Calculated properties

compound & space group & theory & plasma frequency [eV] & rms Fermi velocity [×10⁵ m/s] & resistivity times mean free path [×10⁻¹⁶ Ω m²] & lowest plasma frequency [eV] & highest plasma frequency [eV] & resistivity times mean free path along best axis [×10⁻¹⁶ Ω m²] \\
\hline
As7 Pd12 Y2 & P$\bar{3}$, no. 147 & DFT (r2SCAN) & 2.50 & 2.81 & 24.3 & 2.06 & 3.20 & 16.3 \\